Calculated properties

Hf$_{5}$TiSn$_{2}$ (I4/mmm, #139) by GAM => DOS near E$_{F}$ (about ±0.4 eV) 1.172 states/eV per atom
Ba$_{2}$Zn$_{2}$SiPb (Amm2, #38) by optB88-vdW => DOS near E$_{F}$ (about ±0.4 eV) 0.411 states/eV per atom
MgCu (P4/mmm, #123) by HSE06 => DOS near E$_{F}$ (about ±0.4 eV) 0.240 states/eV per atom
Ga2AlBi3 (Pmm2) by HSE06 => DOS near E$_{F}$ (about ±0.4 eV) 0.050 states/eV per atom
Sr$_{2}$Au$_{2}$Zn$_{3}$Si$_{3}$ (C2, #5) by PBEsol => DOS near E$_{F}$ (about ±0.4 eV) 0.352 states/eV per atom, highest zone-center phonon frequency of the computed cell 272.3 cm⁻¹
L10 IrMn (P4/mmm), +3.6% shear strain between [110] and [001] by mBEEF => DOS near E$_{F}$ (about ±0.4 eV) 1.065 states/eV per atom, maximum local spin moment 3.191 μ_B, energy difference ΔE with respect to the unstrained lattice 8.430 meV atom⁻¹, shear stress component 5.729 GPa
InTaSe4 (P2/c) by LDA => DOS near E$_{F}$ (about ±0.4 eV) 0.246 states/eV per atom
TaPd$_{2}$Al (P4/mmm, #123) by HSE06 => DOS near E$_{F}$ (about ±0.4 eV) 0.475 states/eV per atom, highest zone-center phonon frequency of the computed cell 335.4 cm⁻¹
CuGe$_{2}$As$_{3}$ (Cm, #8) by r2SCAN+SOC => DOS near E$_{F}$ (about ±0.4 eV) 0.109 states/eV per atom
NaAgCdPbO$_{4}$ (I-4, #82) by BEEF-vdW => DOS near E$_{F}$ (about ±0.4 eV) 0.544 states/eV per atom, enthalpy of mixing ΔH$_{mix}$ from the I-42m end members Ag$_{2}$CdPbO$_{4}$ and Na$_{2}$CdPbO$_{4}$ -1.133 meV atom⁻¹
VPt$_{3}$ (Pm-3m, #221) by optB86b-vdW+SOC => DOS near E$_{F}$ (about ±0.4 eV) 1.063 states/eV per atom, maximum local spin moment 1.392 μ_B, maximum magnitude of the site-projected orbital moment 0.036 μ_B [experimental value: VPt3 (phase not stated): ordered moment 1 μB (for V, 1.7 K, atomically ordered)]
Mo$_{6}$AlGe (Pm-3, #200) by MS1 => DOS near E$_{F}$ (about ±0.4 eV) 0.454 states/eV per atom, enthalpy of mixing ΔH$_{mix}$ from the Pm-3n end members Mo$_{3}$Ge and Mo$_{3}$Al -13.22 meV atom⁻¹
Cu$_{2}$HgGeTe$_{3}$Se (Cm, #8) by TPSS => DOS near E$_{F}$ (about ±0.4 eV) 0.145 states/eV per atom
Ba$_{6}$NaCd$_{2}$In$_{3}$ (Immm, #71) by r2SCAN => DOS near E$_{F}$ (about ±0.4 eV) 0.757 states/eV per atom
Ca$_{3}$W$_{2}$As$_{6}$ (I4/mmm, #139) by AM05 => DOS near E$_{F}$ (about ±0.4 eV) 0.549 states/eV per atom
Mg$_{2}$Zn$_{4}$SbAs$_{3}$ (Cm, #8) by PBEsol => DOS near E$_{F}$ (about ±0.4 eV) 0.116 states/eV per atom, enthalpy of mixing ΔH$_{mix}$ from the P-3m1 end members MgZn$_{2}$As$_{2}$ and MgZn$_{2}$Sb$_{2}$ 16.57 meV atom⁻¹
ZrCo$_{2}$Al (I4/mmm, #139) by r2SCAN+rVV10 => DOS near E$_{F}$ (about ±0.4 eV) 0.414 states/eV per atom, spin polarization near the Fermi level 63.34 %, maximum local spin moment 0.789 μ_B
NbV2 (I41/amd) by r2SCAN => DOS near E$_{F}$ (about ±0.4 eV) 1.307 states/eV per atom
Fe6Co2NiSi3 (Imm2) by HSE06 => DOS near E$_{F}$ (about ±0.4 eV) 0.273 states/eV per atom, spin polarization near the Fermi level -1.04 %, maximum local spin moment 3.149 μ_B
Sb$_{2}$Ga$_{3}$BP$_{6}$ (Pmm2, #25) by vdW-DF2 => DOS near E$_{F}$ (about ±0.4 eV) 0.171 states/eV per atom
ScPt$_{2}$Ni (Cmmm, #65) by r2SCAN => DOS near E$_{F}$ (about ±0.4 eV) 0.510 states/eV per atom, spin polarization near the Fermi level -52.66 %, maximum local spin moment 0.583 μ_B
Cr3Mo2WB6 (C2) by LAK => DOS near E$_{F}$ (about ±0.4 eV) 0.501 states/eV per atom
VCuAs (P4/nmm, #129) by LAK => DOS near E$_{F}$ (about ±0.4 eV) 0.541 states/eV per atom
Hf$_{2}$FePd$_{9}$ (P-3m1, #164) by PBEsol (remark: not the ground state) => DOS near E$_{F}$ (about ±0.4 eV) 0.517 states/eV per atom, spin polarization near the Fermi level -37.89 %, G$_{VRH}$ 90.88 GPa, isotropic Young's modulus in the Voigt–Reuss–Hill (VRH) scheme 236.8 GPa, highest zone-center phonon frequency of the computed cell 225.2 cm⁻¹, maximum local spin moment 3.473 μ_B
Ag$_{8}$Ge (I4/mmm, #139) by r2SCAN => DOS near E$_{F}$ (about ±0.4 eV) 0.264 states/eV per atom, highest zone-center phonon frequency of the computed cell 142.6 cm⁻¹
RuTiAl (I4mm, #107) by HSE06 => DOS near E$_{F}$ (about ±0.4 eV) 0.252 states/eV per atom, spin polarization near the Fermi level 60.95 %, highest zone-center phonon frequency of the computed cell 401.3 cm⁻¹, maximum local spin moment 0.702 μ_B, enthalpy of mixing ΔH$_{mix}$ from the I4/mmm end members RuAl$_{2}$ and RuTi$_{2}$ -11.63 meV atom⁻¹
TiMo2Zr6N3 (C2/m) by WC => DOS near E$_{F}$ (about ±0.4 eV) 0.707 states/eV per atom
Ag$_{3}$In$_{3}$TeSe$_{5}$ (Cm, #8) by LDA => DOS near E$_{F}$ (about ±0.4 eV) 0.368 states/eV per atom, enthalpy of mixing ΔH$_{mix}$ from the R-3m end members AgInSe$_{2}$ and AgInTe$_{2}$ 7.550 meV atom⁻¹
Mn$_{3}$InC (Pm-3m, #221) by PBEsol => DOS near E$_{F}$ (about ±0.4 eV) 0.935 states/eV per atom, spin polarization near the Fermi level -29.70 %, maximum local spin moment 1.350 μ_B
body-centered cubic V by MN15-L => DOS near E$_{F}$ (about ±0.4 eV) 1.545 states/eV per atom
SnGe$_{3}$ (Cm, #8) by PBEsol => DOS near E$_{F}$ (about ±0.4 eV) 0.068 states/eV per atom, highest zone-center phonon frequency of the computed cell 269.3 cm⁻¹
CaNbO$_{3}$ (R-3c, #167) by WC => DOS near E$_{F}$ (about ±0.4 eV) 0.334 states/eV per atom